DFT results

Q: What does r²SCAN give for La5As2P2Sb (space group C2/m) (remark: doubtful: it includes the strain energy of another functional's geometry)?
A: The ΔH_mix relative to La5P4Sb (C2/m) and La5As4Sb (C2/m) is 2.726 meV atom⁻¹.